First-principles data

At the r²SCAN level, the Mössbauer hyperfine parameters of 99Ru in V₂Ni₅Ru (Pbam) shows a Ru Mössbauer shift δ (w.r.t. Ru metal) of 0.09 mm/s, a quadrupole coupling eQV_zz at the Ru site of -0.52 mm/s, a principal EFG component Vzz at the Ru site of -6.73 ×10²¹ V/m² and an asymmetry parameter η of the Ru EFG tensor of 0.15.
At the r²SCAN level, the Mössbauer hyperfine parameters of 99Ru in CaRuF₅ (P2₁/c) shows a Ru Mössbauer shift δ (w.r.t. Ru metal) of -0.77 mm/s, a quadrupole coupling eQV_zz at the Ru site of -1.45 mm/s, a principal EFG component Vzz at the Ru site of -18.7 ×10²¹ V/m² and an asymmetry parameter η of the Ru EFG tensor of 0.11.
According to r²SCAN, the 99Ru Mössbauer spectrum of Sm3Ru2Ge2 (Pbcm) has a Ru Mössbauer shift δ (w.r.t. Ru metal) of -0.19 mm/s, a quadrupole coupling eQV_zz at the Ru site of 1.23 mm/s, a principal EFG component Vzz at the Ru site of 15.8 ×10²¹ V/m² and an asymmetry parameter η of the Ru EFG tensor of 0.47.
According to r²SCAN, the Mössbauer hyperfine parameters of 99Ru in Ru₂TiAl (P4/mmm) has a Ru Mössbauer shift δ (w.r.t. Ru metal) of -0.21 mm/s, a quadrupole coupling eQV_zz at the Ru site of -0.39 mm/s, a principal EFG component Vzz at the Ru site of -5.03 ×10²¹ V/m² and an asymmetry parameter η of the Ru EFG tensor of 0.26.
According to r²SCAN, the Mössbauer hyperfine parameters of 99Ru in Sr₃RuN₃ (P6₃/m) has a Ru Mössbauer shift δ (w.r.t. Ru metal) of 0.42 mm/s, a quadrupole coupling eQV_zz at the Ru site of 0.29 mm/s, a principal EFG component Vzz at the Ru site of 3.72 ×10²¹ V/m² and an asymmetry parameter η of the Ru EFG tensor of 0.00.
At the r²SCAN level, the Mössbauer hyperfine parameters of 99Ru in TiRuIr₆ (P4/mmm) shows a Ru Mössbauer shift δ (w.r.t. Ru metal) of -0.17 mm/s, a quadrupole coupling eQV_zz at the Ru site of 0.23 mm/s, a principal EFG component Vzz at the Ru site of 3.03 ×10²¹ V/m² and an asymmetry parameter η of the Ru EFG tensor of 0.00.
According to r²SCAN, the Mössbauer hyperfine parameters of 99Ru in Y₂CrRuO₇ (Imma) has a Ru Mössbauer shift δ (w.r.t. Ru metal) of 0.00 mm/s, a quadrupole coupling eQV_zz at the Ru site of 0.50 mm/s, a principal EFG component Vzz at the Ru site of 6.48 ×10²¹ V/m² and an asymmetry parameter η of the Ru EFG tensor of 0.15.
According to r²SCAN, the 99Ru Mössbauer spectrum of RuPdGaAl (Pmmm) has a Ru Mössbauer shift δ (w.r.t. Ru metal) of -0.61 mm/s, a quadrupole coupling eQV_zz at the Ru site of 0.07 mm/s, a principal EFG component Vzz at the Ru site of 0.93 ×10²¹ V/m² and an asymmetry parameter η of the Ru EFG tensor of 0.29.
At the r²SCAN level, the Mössbauer hyperfine parameters of 99Ru in VRu₂Pt (P4/mmm) shows a Ru Mössbauer shift δ (w.r.t. Ru metal) of -0.05 mm/s, a quadrupole coupling eQV_zz at the Ru site of 0.08 mm/s, a principal EFG component Vzz at the Ru site of 1.04 ×10²¹ V/m² and an asymmetry parameter η of the Ru EFG tensor of 0.90.
According to r²SCAN, the Mössbauer hyperfine parameters of 99Ru in CaLaRu₂Sn₂ (P4mm) has a Ru Mössbauer shift δ (w.r.t. Ru metal) of -0.52 mm/s, a quadrupole coupling eQV_zz at the Ru site of 0.26 mm/s, a principal EFG component Vzz at the Ru site of 3.30 ×10²¹ V/m² and an asymmetry parameter η of the Ru EFG tensor of 0.68.
At the r²SCAN level, the Mössbauer hyperfine parameters of 99Ru in NbFeRu₂ (Fm3̄m) shows a Ru Mössbauer shift δ (w.r.t. Ru metal) of -0.13 mm/s and a quadrupole coupling eQV_zz at the Ru site of 0.00 mm/s.
At the r²SCAN level, the Mössbauer hyperfine parameters of 99Ru in Sc₃Ru₂Pd (P4/mmm) shows a Ru Mössbauer shift δ (w.r.t. Ru metal) of -0.11 mm/s, a quadrupole coupling eQV_zz at the Ru site of 0.18 mm/s, a principal EFG component Vzz at the Ru site of 2.27 ×10²¹ V/m² and an asymmetry parameter η of the Ru EFG tensor of 0.00.
According to r²SCAN, the Mössbauer hyperfine parameters of 99Ru in Sc₆RuPd (I4/mmm) has a Ru Mössbauer shift δ (w.r.t. Ru metal) of 0.04 mm/s, a quadrupole coupling eQV_zz at the Ru site of -0.33 mm/s, a principal EFG component Vzz at the Ru site of -4.32 ×10²¹ V/m² and an asymmetry parameter η of the Ru EFG tensor of 0.00.
At the r²SCAN level, the Mössbauer hyperfine parameters of 99Ru in TiNbRu₂ (Fm3̄m) shows a Ru Mössbauer shift δ (w.r.t. Ru metal) of 0.02 mm/s and a quadrupole coupling eQV_zz at the Ru site of 0.00 mm/s.
According to r²SCAN, the Mössbauer hyperfine parameters of 99Ru in Ru₂TiGe (P4/mmm) has a Ru Mössbauer shift δ (w.r.t. Ru metal) of -0.41 mm/s, a quadrupole coupling eQV_zz at the Ru site of 0.30 mm/s, a principal EFG component Vzz at the Ru site of 3.91 ×10²¹ V/m² and an asymmetry parameter η of the Ru EFG tensor of 0.59.